Calculated properties

When RuIr [No. 187] is calculated with DFT-LDA, the density of states N(E) averaged over approximately EF ± 0.2 eV is 0.915 states/eV per atom and the mean Fermi speed is 5.311 10⁵ m/s.
When the (110) surface of Mo [No. 229] (13.4 Å slab) is calculated with PW91, the density of states N(E) averaged over approximately EF ± 0.2 eV is 0.836 states/eV per atom.
When the (10-10) surface of NiAs-type CrSe (6.5 Å slab) is calculated with BLYP (remark: not the ground state), the density of states N(E) averaged over approximately EF ± 0.2 eV is 0.350 states/eV per atom, the spin polarization around the Fermi energy is 75.88 % and the largest atomic spin magnetic moment is 4.025 μB.
When the (11-20) surface of rhombohedral Sb (8.8 Å slab) is calculated with DFT (PBE) (remark: doubtful), the density of states N(E) averaged over approximately EF ± 0.2 eV is 0.211 states/eV per atom.
We ran RPBE on the (0001) surface of hexagonal close-packed Ti (9.3 Å slab) and found that its density of states N(E) averaged over approximately EF ± 0.2 eV is 1.743 states/eV per atom.
When the (111) surface of fluorite-type NiSi2 (12.4 Å slab) is calculated with LDA (VWN), the density of states N(E) averaged over approximately EF ± 0.2 eV is 0.309 states/eV per atom.
We ran optB88-vdW on the (001) surface of BaNi2As2 [No. 12] (11.7 Å slab) and found that its density of states N(E) averaged over approximately EF ± 0.2 eV is 0.705 states/eV per atom.
We ran r2SCAN meta-GGA on the (001) surface of B31 RhGe (9.7 Å slab) and found that its density of states N(E) averaged over approximately EF ± 0.2 eV is 0.489 states/eV per atom.
We ran DFT (PBEsol) on the (11-20) surface of SbTiO3 [No. 160] (8.5 Å slab) and found that its density of states N(E) averaged over approximately EF ± 0.2 eV is 0.502 states/eV per atom, its spin polarization around the Fermi energy is 13.65 % and its largest atomic spin magnetic moment is 0.368 μB.
When the (11-20) surface of TiNiSi4 [No. 166] (3.7 Å slab) is calculated with RPBE, the density of states N(E) averaged over approximately EF ± 0.2 eV is 0.504 states/eV per atom.
We ran MS2 on WGe2 [I4/mmm] and found that its density of states N(E) averaged over approximately EF ± 0.2 eV is 0.291 states/eV per atom and its mean Fermi speed is 4.584 10⁵ m/s.
We ran DFT (PBE) on CaGa2 [No. 194] and found that its density of states N(E) averaged over approximately EF ± 0.2 eV is 0.142 states/eV per atom.
We ran r²SCAN+rVV10 on the (11-20) surface of AuAgAl [No. 160] (5.9 Å slab) and found that its density of states N(E) averaged over approximately EF ± 0.2 eV is 0.272 states/eV per atom.
We ran revPBE on MgLaAuAl [No. 216] and found that its density of states N(E) averaged over approximately EF ± 0.2 eV is 0.437 states/eV per atom, its mean Fermi speed is 6.694 10⁵ m/s, its arithmetic mean of the Voigt and Reuss shear moduli is 17.69 GPa, its polycrystalline Young's modulus (Hill) is 48.12 GPa, its C11 is 74.41 GPa and its C12 is 48.72 GPa.
When the (110) surface of MgIn [No. 123] (11.6 Å slab) is calculated with DFT (PBEsol), the density of states N(E) averaged over approximately EF ± 0.2 eV is 0.491 states/eV per atom.
When the (110) surface of CuTe [No. 225] (3.8 Å slab) is calculated with r2SCAN meta-GGA, the density of states N(E) averaged over approximately EF ± 0.2 eV is 1.058 states/eV per atom.
When B2 AlNi [Pm-3m] is calculated with DFT (PBE), the density of states N(E) averaged over approximately EF ± 0.2 eV is 0.425 states/eV per atom and the mean Fermi speed is 7.260 10⁵ m/s.
We ran DFT (PBE) on the (010) surface of Ta3CN2 [No. 38] (13.8 Å slab) and found that its density of states N(E) averaged over approximately EF ± 0.2 eV is 0.367 states/eV per atom.
When a slab model of the (10-10) surface of Ta2C (roughly 8 angstroms thick) is calculated with DFT (PBE), the density of states N(E) averaged over approximately EF ± 0.2 eV is 0.806 states/eV per atom.
When a slab model of the (010) surface of AuCuSn2 (~11 Å thick ({0001} of the parent hexagonal lattice)) is calculated with r2SCAN meta-GGA, the density of states N(E) averaged over approximately EF ± 0.2 eV is 0.494 states/eV per atom.
We ran DFT (PBEsol) on the (100) surface of Cu2Sb-type MnAlGe [No. 129] (7.7 Å slab) and found that its density of states N(E) averaged over approximately EF ± 0.2 eV is 0.678 states/eV per atom, its spin polarization around the Fermi energy is -14.53 % and its largest atomic spin magnetic moment is 2.578 μB.
When the (010) surface of CoNiGeSi [No. 31] (16.0 Å slab) is calculated with r2SCAN meta-GGA, the density of states N(E) averaged over approximately EF ± 0.2 eV is 0.598 states/eV per atom.
We ran DFT (PBE) on the (0001) surface of Re [P63/mmc] (11.2 Å film) and found that its density of states N(E) averaged over approximately EF ± 0.2 eV is 0.600 states/eV per atom.
When Ag2CuSn [No. 31] is calculated with DFT (PBE), the density of states N(E) averaged over approximately EF ± 0.2 eV is 0.267 states/eV per atom.